Calculated properties

We ran rev-vdW-DF2//r2SCAN+rVV10 on the reaction OH* + MeSO3H → O3SMe* + H2O (MeSO3H = methanesulfonic acid) on amorphous HfO2 with 6.7×10¹⁴ OH/cm² (1.19 nm² supercell) (remark: not checked against measurements; one patch of a glass that a learned potential made) and found that its reaction energy (from the separated reactants to the adsorbed products) is -1.83 eV and its reaction energy (from the separated reactants to the separated products, with the surface annealed) is -0.67 eV.
When an isolated pair of neutral Cu and Cd atoms (lowest electronic state found, relative to the separate atoms) is calculated with scalar-relativistic PBE0 (remark: not checked against measurements), the interaction energy (2.2 Å apart) is -0.138 eV and the interaction energy (2.4 Å apart) is -0.499 eV.